DFT results

formula & space group & case & theory & result \\
\hline
Ca$_2$ZrSnO$_6$ & No. 123 & on the lattice of Sr2ZrSnO6 & PBEsol & electron band mass 0.32 m₀ \\
HfSnO4 & R-3m & - & PBEsol & reciprocal of the direction-averaged inverse hole effective mass 1.106 m₀ \\
InGa$_2$N$_2$Sb & No. 119 & - & PET-OMat-S (machine-learned potential) & frequency of the lowest Γ-point optical mode (negative values denote imaginary frequencies) 60.88 cm^-1 \\
PdPt$_2$NiSi$_4$ & No. 6 & - & PBEsol & DOS within ~0.2 eV of E$_F$ 0.268 states/eV per atom \\